Compound  Symmetry  Case  Method  Remark  Result
MoClI3  P63mc  -  PBEsol+SOC  -  max. atomic spin moment m_s 1.475 Bohr magnetons; maximum absolute local orbital moment 0.074 Bohr magnetons
VCsAs2O7  C2  -  PBEsol  -  max. atomic spin moment m_s 1.754 Bohr magnetons
GaCr  Fd-3m  using the CrAl cell parameters  PBEsol  -  max. atomic spin moment m_s 1.607 Bohr magnetons
IrIn2BiO8  Cmmm  -0.8% biaxial strain in the (001) plane  HSE06  -  max. atomic spin moment m_s 1.216 Bohr magnetons
Mg4VO5  I4/m  spins up-up-down  WC+U  -  max. atomic spin moment m_s 2.458 Bohr magnetons; E − E(FM start) -27.33 meV per V atom
PdPt2Co  P4/mmm  spin spiral with a rotation angle of 90°  WC  -  max. atomic spin moment m_s 1.905 Bohr magnetons
AgCoY2O6  R-3  using the Y2CoCuO6 cell parameters  r2SCAN  doubtful  max. atomic spin moment m_s 0.585 Bohr magnetons
Zn5CuO6  P3m1  -  HSE06  -  max. atomic spin moment m_s 0.640 Bohr magnetons